Computed values

Fe4Sb4Se3S in P1 by HSE06 hybrid DFT -> mixing enthalpy with respect to P21/c FeSbSe and P21/c FeSbS 7.378 meV atom⁻¹